[mBEEF] KRbCl2F2 (Cmcm): mixing enthalpy with respect to I4/mmm RbClF and I4/mmm KClF = 6.235 meV per atom